When HfTiPt2Se8 (C2, No. 5) is calculated with HISS, the calculated E_g^dir is 1.444 eV. When K4Pd2Te3Se (Cm, No. 8) is calculated with DFT-r2SCAN, the volume is 32.3 A^3/atom.